compound; space group; system; functional; remark; average phonon-defect scattering rate at 3 THz due to the mass difference only [ns⁻¹]; average phonon-defect scattering rate at 4 THz due to the mass difference only [ns⁻¹]; average phonon-defect scattering rate at 6 THz due to the mass difference only [ns⁻¹]; average phonon-defect scattering rate at 8 THz due to the mass difference only [ns⁻¹]; average phonon-defect scattering rate at 12 THz due to the mass difference only [ns⁻¹]; average phonon-defect scattering rate at 16 THz due to the mass difference only [ns⁻¹]
cubic BN (boron nitride); F-43m; ruthenium atom occupying a boron lattice site, charge +1, no free-carrier scattering, 1e20 defects/cm³; HSE06 (partly with r²SCAN force constants) + T-matrix and Boltzmann transport; "the same calculation in r2SCAN missed its lab check on dopants that give free carriers; from a small supercell, whose images affect the defect strongly"; 1.6; 7.2; 170; 510; 79; 60